Calculated properties

Q: What does r2SCAN meta-GGA give for the Pt_C defect in AlCTi2 (P6_3/mmc) (remark: not checked against measurements)?
A: The solution energy (against bulk Pt and diamond) is 5.34 eV.

Q: What does r²SCAN on HSE06 geometries give for N on O's site next to N on O's site in HfSiO4 (I41/amd) (charge -1, spin 1/2, about C1 symmetry, nucleus: N with 1 Si at 1.65 Å and 2 Hf at 2.03 to 2.19 Å, part of the defect, 2.74 Å from the atom with the most spin) (remark: this charge is never the stable one)?
A: The quadrupole coupling eQVzz/h of ¹⁴N is 1.39 MHz and the net spin on the atom (in its Voronoi cell) is 0.176 electrons.

Task: estimate the r²SCAN+rVV10 result for the band of the bend of OH bonded to Si (mixed with the Si-O stretch of OH bonded to Si; motion of the slab's own bonds; the higher in wavenumber of 2 such; one mode per cell) at the reacting site after the step O-H* + HfCl4 → O-HfCl3* + HCl on a-SiO2 surface at a coverage of 4.1 OH/nm² (1.5 nm² surface cell) (remark: not checked against measurements; one small patch, and a learned potential made the glass; the product may have lower forms).
Answer: infrared intensity (per cell, field normal to the surface) 28 km/mol

Task: estimate the HISS result for the W_In-O_i associate in GaInO4Zn (P2/m) (ordered cation arrangement, at the In site with 6 O nearest neighbours, mean distance 2.19 Å, net magnetization 1 μB in charge state +2 and 0 μB in charge state +1, metastable structure in charge state +2) (remark: one charge is never the lowest (negative U); such values missed their lab check).
Answer: vertical emission energy if radiative (electron capture at charge +2) 1.15 eV and vertical photoionization energy (hole release from charge +2) 2.89 eV

Task: estimate the HSE06 hybrid DFT result for NH3 on S's site in free-standing monolayer 2H-WS2 (remark: the same atoms are lower as another defect; such values missed their lab check).
Answer: transition level above valence band (+1/0) 0.34 eV, transition level below conduction band (+1/0) 2.02 eV, transition level relative to the vacuum level (+1/0) -5.77 eV, transition level above valence band (0/-1) 2.05 eV, transition level below conduction band (0/-1) 0.32 eV and transition level relative to the vacuum level (0/-1) -4.07 eV

Q: What does DFT (PBEsol) give for an ordered alloy with Pt substituting for 1 of 16 Cu atoms in Cu (Fm-3m) (neutral Cu15Pt cell with Im-3m symmetry, [110] tension, lateral contraction and shears free to relax) (remark: not checked against measurements; earlier instabilities weren't tested; too small to tell from the k-mesh's error)?
A: The change in the ideal tensile strength from the pure host's is 1.3 %.

Task: estimate the PBEsol on r²SCAN geometries result for dissolved Cr in Ta2C (P-3m1) (rich limits set by the pure elements or spontaneous vacancies, ignoring other compounds) (remark: not checked against measurements).
Answer: equilibrium activation energy of diffusion as an interstitial, from its most stable site (Ta-rich) 6.37 eV and equilibrium activation energy of diffusion as an interstitial, from its most stable site (C-rich) 7.37 eV

Task: estimate the DD-PBE0 on HSE06 geometries result for Al on Zr's site next to Si on Hf's site in HfZrO4 (Pc) (polar orthorhombic phase, Hf and Zr in alternate (001) planes, charge 0, spin 1/2, about C1 symmetry, nucleus: Zr with 7 O at 2.03 to 2.33 Å, 3.58 Å from the atom with the most spin) (remark: a lower, rearranged state exists; the isotropic part lacks core polarization).
Answer: axial ⁹¹Zr hyperfine coupling b (A∥ = a + 2b) -0.24 MHz

Q: What does PBE0-D4//rev-vdW-DF2 give for the sublimation In2(dmae)2(Me)4(s) → In2(dmae)2(Me)4(g) (molecular crystal, space group Pna21) (remark: the same calculation in rev-vdW-DF2 missed its lab check on differences between like compounds)?
A: The static sublimation energy (no vibrations) is 107.4 kJ/mol, the sublimation enthalpy at 298 K is 102.9 kJ/mol and the D4 dispersion part of the static sublimation energy is 116.4 kJ/mol.

Q: What does CCSD(T)//ωB97X-D3(BJ) give for the gas-phase dissociative electron attachment e⁻ + ScCl2(NMe2) → ScCl(NMe2) + Cl⁻ (remark: not checked against measurements)?
A: The thermochemical threshold energy at 0 K is 1.91 eV.

Q: What does r²SCAN on r²SCAN+rVV10 geometries give for a Hf atom (bonded to 4 Cl, and to Si of the surface) of intact adsorbed HfCl4 on bare Si(111) reconstructed 2×2 with adatoms and rest atoms (surface coverage 0.65 nm⁻²) (remark: the real surface's full reconstruction is left out; partly dissociated, with a bond stretched by over 18%; at best metastable, as a reacted form is lower; less sure, as electrons probably drifted into a level that the hole pulls down)?
A: The Bader charge of Hf (with the core hole, counting its charge) is 1.90 e and the adsorbate's gain of Bader electrons with the core hole (which overstates the charge transfer) is 0.72.

Task: estimate the DD-r²SCAN + one-dimensional multiphonon theory with HSE06 coupling result for vanadium (V, which isn't a vacancy) on Zr's site in monoclinic ZrO2 (P21/c) (net spin 0 μB at charge +1 and 1 μB at charge 0) (remark: the host also self-traps holes; depends on where the coupling is taken; such values missed their lab check badly, and real capture can be far faster).
Answer: direct multiphonon capture cross-section at 300 K (hole capture at charge 0) 1.2e-17 cm²

Task: estimate the r²SCAN+rVV10 on rescaled r²SCAN geometries result for F at a vacancy trap on the Si sublattice of CoSi2 (Fm-3m) (F neighboring 1 Si and 2 Co, vacancy creation included, reference states: F2(g) for added F, elemental silicon for removed Si) (remark: not checked against measurements).
Answer: solution energy (without zero-point energy) 0.50 eV and solution energy (with zero-point energy from r2SCAN) 0.53 eV

Q: What does PBE0-D3(BJ)//ωB97X-D3(BJ) give for the gas-phase dissociative ionization e⁻ + Mo(CO)4(py) → Mo(CO)4 + pyridine⁺ + 2 e⁻ (py: pyridine) (remark: not checked against measurements)?
A: The thermochemical threshold energy at 0 K is 10.40 eV.

Q: What does r2SCAN meta-GGA give for Zn on Ga's site next to interstitial Li in zinc-blende GaAs (F-43m) (charge 0)?
A: The Bader charge of Ga (mean over 2 atoms 5.9 Å from the defect's centre) is 0.68 e.

Task: estimate the harmonic transition-state theory on rev-vdW-DF2 result for the reaction Rh(CH2CHCHCH2)(Cp)* → Rh(CH2CHCHCH2)* + (Cp)* on Rh(111) precovered with 1.9 (Cp) per nm² (supercell area of 1.57 nm²) (remark: this method missed its lab check on clean surfaces' barriers; no saddle, as the path falls straight to the products; may be too fast, as any rise to the separated fragments isn't counted).
Answer: log10 of the reaction probability per collision from the gas (300 °C, if the layer doesn't block it) 0.0

Q: What does ωB97M-V//r²SCAN+rVV10 give for SiH(NMe2)3 adsorbed on bare hexagonal La2O3(0001) (coverage 0.83 per nm², intact) (remark: not checked against measurements)?
A: The adsorption energy (negative if bound) is -1.46 eV.

Q: What does RPBE on r²SCAN geometries give for Be diffusion by exchange with a vacancy in AlNi (Pm-3m) (at a Ni lattice site with a paired Ni vacancy, rich limits bounded by the pure elements or by spontaneously forming vacancies, no competing compounds included) (remark: the same calculation in r2SCAN missed its lab check; an upper bound; diffusion in real samples may be far faster)?
A: The activation energy of diffusion with equilibrium vacancies (Ni-rich) is 3.21 eV and the activation energy of diffusion with equilibrium vacancies (Al-rich) is 2.17 eV.

Q: What does r2SCAN meta-GGA give for an O atom (bonded to 1 In, 2 Ga and 1 Zn; 2.86 Å from the defect) at an O vacancy holding one H (charge +1; as H on metal; the missing O was bonded to 2 Ga and 1 Zn; nearest metals Ga at 1.8 Å, Ga at 1.8 Å, Zn at 2.6 Å, Zn at 3.2 Å and Ga at 3.4 Å) in a-In–Ga–Zn–O with cation ratio In:Ga:Zn = 1:3:6 (remark: not checked against measurements; a learned potential made the glass; without the cell's charged background, about 0.2 eV higher per unit of positive charge; with the core hole its sign may differ)?
A: The initial-state O 1s binding-energy shift (relative to its element's mean in the defect-free film) is -0.11 eV and the initial-state O 1s binding-energy shift (relative to the same atom without the defect) is 0.08 eV.

Task: estimate the TASK on r²SCAN+rVV10 geometries result for the HfN/Al0.75Y0.25N/HfN stack in short circuit ((0001)-oriented wurtzite film, Hf-terminated (111) electrodes) (8 cation planes in the film, cation-ordered with zigzag chains of the minority species, lattice mismatch taken up by straining the rock-salt HfN, sharp-interface monodomain model) (remark: the same calculation in r2SCAN+rVV10 missed its lab check; includes any change in the interface's bonding).
Answer: change in the electron barrier on polarization switching (pointing away from the electrode minus toward it) -0.52 eV

Q: What does optB88-vdW//rev-vdW-DF2 give for the reaction HCOOH* → HCO* + OH* on Mo(110) precovered with 1.1 PhMe per nm² (1.75 nm² cell) (remark: the same calculation in rev-vdW-DF2 missed its lab check on clean surfaces' barriers; any barrier to entering the layer is left out)?
A: The energy of the transition state relative to the gas-phase reactant is -1.41 eV.

Q: What does HSE06 hybrid DFT give for the B_i defect in zircon (O4SiZr) (Δμi = 0 for all elements, relative to the elemental phases) (remark: a lower state may be missing; not checked against measurements)?
A: The formation energy with Fermi level in mid gap is 1.16 eV, the most stable charge with Fermi level in mid gap is 3 e, the formation energy with Fermi level at valence band top (charge +3) is -8.52 eV, the formation energy with Fermi level at valence band top (charge +1) is 0.42 eV, the formation energy with Fermi level at valence band top (charge -1) is 10.61 eV and the formation energy with Fermi level at valence band top (charge -3) is 21.75 eV.

Task: estimate the PW6B95-D3(BJ)//ωB97X-D3(BJ) result for the gas-phase ligand exchange GeCl3CH3 + Al(CH3)3 → GeCl2(CH3)2 + Al(CH3)2Cl (remark: not checked against measurements).
Answer: activation enthalpy at 298 K (from separated reactants, singlet path) 44.6 kJ/mol

Task: estimate the optB86b-vdW result for a bilayer of GaSe-type Ga2SeTe (Se-Ga-Ga-Te from the bottom) on SnSe2 sliding from AbC AccA to AbC BaaB stacking (stacking order: bottom → top, anions: uppercase, in-plane lattices: strained to match) (remark: not checked against measurements).
Answer: lattice constant 3.883 Å

Task: estimate the r2SCAN meta-GGA result for Pd diffusion by exchange with a vacancy in Ni2Si (Pnma) (Ni-site species + V_Ni pair, cell setting b < a < c, chemical-potential range cut off by elemental precipitation or spontaneous vacancies, stability against other compounds not imposed) (remark: this method missed its lab check; diffusion in real samples may be far faster).
Answer: activation energy of diffusion with equilibrium vacancies (Ni-rich) 2.43 eV and activation energy of diffusion with equilibrium vacancies (Si-rich) 1.64 eV

Q: What does HSE06 hybrid DFT give for the C_Si-O_C associate in zinc-blende CSi (3C polytype, charge +1, spin 1/2, about C3v symmetry, nucleus: O with 3 Si at 1.84 Å, part of the defect, 2.77 Å from the atom with the most spin)?
A: The principal ¹⁷O hyperfine value (smallest in size) is -43.5 MHz, the principal ¹⁷O hyperfine value (middle in size) is -43.5 MHz, the principal ¹⁷O hyperfine value (largest in size) is -46.1 MHz and the core-polarization part of the isotropic ¹⁷O hyperfine coupling is -0.44 MHz.

Q: What does HSE06-D3(BJ) on r²SCAN+rVV10 geometries give for a bilayer of boron phosphide on MoSSe (Se-Mo-S from the bottom) in AbA Bc stacking (stacking order: bottom → top, anions: uppercase, in-plane lattices: strained to match) (remark: not checked against measurements)?
A: The electrostatic potential step (vacuum above minus below) is -609.8 mV.

Task: estimate the r²SCAN on PBEsol geometries result for randomly placed Sn atoms on Ru sites in Ru (P63/mmc) (6.2 per 100 lattice sites).
Answer: density of states at the Fermi level 0.79 states/(eV atom)

Task: estimate the HSE06 (relaxed in HSE06) result for interstitial oxygen in amorphous gallium zinc oxide (Ga:Zn = 1:1) (averaged across sites) (remark: a learned potential made the glass; not checked against measurements, and a related check on crystals missed).
Answer: effective correlation energy U -0.62 eV

Task: estimate the r2SCAN meta-GGA result for an O atom (bonded to 4 Zn; 2.75 Å from the defect) at an O vacancy holding one H (charge -1; as H on metal; the missing O was bonded to 1 In and 3 Zn; nearest metals Zn at 1.9 Å, Zn at 2.0 Å, Zn at 2.1 Å, In at 2.2 Å and Zn at 3.1 Å) in amorphous In-Zn oxide (In:Zn = 1:3) (remark: such values missed their lab check; a learned potential made the glass; it may ionize in a larger cell; metals trap two of the electrons, and in HSE06 such forms are almost never as stable as charge +1).
Answer: quadrupole coupling C_Q of ¹⁷O -1.78 MHz and field-gradient asymmetry η 0.41

Task: estimate the PBEsol on HSE06 geometries result for a Si dangling bond (backed by three Si, a model of the Pb1 centre) with added S (charge +1; at the interface; nearest its centre are S at 1.1 Å, Si at 1.1 Å and Si at 2.4 Å) in a stack of Si(001)–SiO2 interface (remark: atoms' shifts narrowly missed their lab check; one small model of the interface).
Answer: initial-state O 1s binding-energy shift caused by the defect (one atom 3.5 Å from the defect's centre) 0.33 eV, initial-state O 1s binding-energy shift caused by the defect (one atom 3.6 Å from the defect's centre) 0.20 eV, initial-state O 1s binding-energy shift caused by the defect (one atom 3.7 Å from the defect's centre, the lower in value of 2 sorts there) 0.16 eV, initial-state O 1s binding-energy shift caused by the defect (one atom 3.7 Å from the defect's centre, the higher in value of 2 sorts there) 0.48 eV, initial-state Si 2p binding-energy shift caused by the defect (one atom 3.7 Å from the defect's centre) 0.13 eV and initial-state O 1s binding-energy shift caused by the defect (one atom 3.9 Å from the defect's centre) 0.13 eV

Task: estimate the HSE06 hybrid DFT result for the Mg_Al-N_O associate in alpha-Al2O3 (charge 0, spin 1, about C1 symmetry, nucleus: N with 3 Al at 1.91 to 2.25 Å and 1 Mg at 2.30 Å, part of the defect and with the most spin).
Answer: isotropic ¹⁴N hyperfine coupling a 14.4 MHz, axial ¹⁴N hyperfine coupling b (A∥ = a + 2b) -20.2 MHz, quadrupole coupling eQVzz/h of ¹⁴N -6.32 MHz, field-gradient asymmetry η 0.07, net spin on the atom (in its Voronoi cell) 1.593 electrons and net s spin on the atom (in its PAW sphere) 0.032 electrons